First-principles data

Task: estimate the DFT-r2SCAN result for an O atom (bonded to 3 Ga; 2.69 Å from the defect) at an O vacancy holding one H (charge -1; as H on metal; the missing O was bonded to 2 Ga and 2 Zn; nearest metals Zn at 1.3 Å, Zn at 1.6 Å, Ga at 2.3 Å, In at 2.8 Å and Ga at 3.2 Å) in amorphous InGaZnO4 (cooled at 3 K/ps) (remark: such values missed their lab check; a learned potential made the glass; it may ionize in a larger cell; metals trap two of the electrons, and in HSE06 such forms are almost never as stable as charge +1).
Answer: ¹⁷O quadrupole coupling constant (C_Q) 5.88 MHz and EFG asymmetry parameter η 0.20